DFT results

rSCAN gives ZrPtS4 (No. 10) (-1% uniaxial strain along [001]) a m_e* of 0.45 m₀.

r2SCAN+D4 gives Cd3SbCl3 (No. 6) a m_e* of 0.23 m₀.

DFT-PBEsol predicts that CaMgS2 (No. 59) has a m_e* of 0.53 m₀.

OFR2 predicts that Li2AlBSe4 (No. 82) has a m_e* of 0.43 m₀.

TASK predicts that Ge2PtSe2Te2 (No. 12) (remark: doubtful) has a m_e* of 0.31 m₀.

DFT-HSE06 predicts that BaSnScNbO6 (No. 160) has a m_e* of 0.87 m₀.

DFT-r2SCAN predicts that RbKLi2Cd2Te4 (No. 21) has a m_e* of 0.19 m₀.

r2SCAN+D3(BJ) predicts that PN2Cl5 (No. 1) (at 1.5 GPa) (remark: doubtful) has a m_e* of 3.52 m₀.